Calculated properties

Compound  Symmetry  Theory  Remark  Energy of mixing from CaCo2SiGe and CaCo2SiSb in the I4mm structure [meV/atom]
Ca2Co4GeSbSi2  Amm2, No. 38  DFT (LDA)  doubtful: it includes the strain energy of another functional's geometry  10.75